1. NV⁻ in diamond at (+1, +1, +1)% strain: r²SCAN hyperfine tensor ¹³C hyperfine dipole–dipole term b at the C1 position 28.7 MHz